compound	space group	case	functional	remark	result
dried amorphous SiO2, with strained, exposed Si and 1.4 free OH per nm²	-	I atom (bonded to Hf; one of 4 alike) of intact adsorbed HfI4, coverage 0.69 per nm²	r2SCAN ΔSCF on r2SCAN+rVV10 geometries	its lab check passed, but had no case like this; one small patch, and a learned potential made the glass; the surface is metastable, as it has a lower form; at best metastable, as a reacted form is lower	E_B(I 3d5/2) (adsorbate-free surface E_vac = 0, calibrated to one experimental line) 625.15 eV
baddeleyite-type hafnium oxide	-	missing oxygen atom (v_O), O site with 3 Hf ligands, mean bond length 2.08 Å, net spin moment 1 μB when the charge is +1 and 0 μB when it is 0, metastable geometry at charge 0	HISS	such barriers missed their lab check, and real ones can be far lower	classical activation energy for electron capture at charge +1, from the CC diagram 0.16 eV; Marcus barrier for electron capture in charge state +1 0.11 eV
Ta(NMe2)5 adsorbed on amorphous Si3N4 with 4.3 NH2 and 4.3 NH per nm²	-	non-dissociative adsorption, θ = 0.86 nm⁻²	r2SCAN+rVV10	one small patch, and a learned potential made the glass; the surface is metastable, as it has a lower form	surface deformation energy 0.03 eV; adsorbate distortion energy 0.10 eV; adsorbate-surface interaction energy relative to the deformed fragments -1.15 eV; ΔE_c,nl on adsorption (nonlocal dispersion term) -0.82 eV
the reaction MoHO2Cl* → MoO2Cl* + H* on Mo(110)	-	-	RPBE//rev-vdW-DF2	the barrier may be too low, as DFT didn't follow the whole path	activation barrier relative to the adsorbed reactant 0.75 eV
monoclinic IGZO	P2/m	gallium-site antimony (Sb_Ga), Ga and Zn ordered in rows, charge +1, spin 1/2, about Cs symmetry, nucleus: O with 1 Sb at 2.02 Å and 3 In at 2.25 to 2.27 Å, 2.02 Å from the atom with the most spin	PBEsol on HSE06 geometries	this charge is never the stable one	¹⁷O isotropic hyperfine coupling constant -74.1 MHz; b(¹⁷O) in A∥ = a + 2b -12.7 MHz; e²qQ/h for ¹⁷O -3.60 MHz; integrated spin magnetization in the atom's Voronoi volume 0.086 electrons
TiN	Fm-3m	Fe on Ti's site	PBEsol on r2SCAN geometries	not checked against measurements	E_sol(Fe), μ_Fe = E_bulk(Fe), μ_Ti = E_bulk(Ti) 4.04 eV
HBr on Si(100)-(2×1) where every dimer carries one NH₂ on one atom and one H on the other, the NH₂ always on the same side of the row	-	non-dissociative adsorption, θ = 0.85 nm⁻²	r2SCAN+rVV10	at best metastable, as a reacted form is lower in r2SCAN+rVV10	surface deformation energy 0.03 eV; adsorbate distortion energy 0.01 eV; adsorbate-surface interaction energy relative to the deformed fragments -0.31 eV; ΔE_c,nl on adsorption (nonlocal dispersion term) -0.11 eV; zero-point vibrational energy difference upon adsorption 0.03 eV; largest harmonic wavenumber of the adsorbed species 2315 cm^-1
GaN	P63mc	wurtzite structure, in shear on (11-20) along [0001], other stresses relaxed	r2SCAN meta-GGA	past the first instability in r2SCAN	frequency of the softest non-translational phonon mode in a small supercell under 35% shear strain (negative values denote imaginary modes) 0.88 THz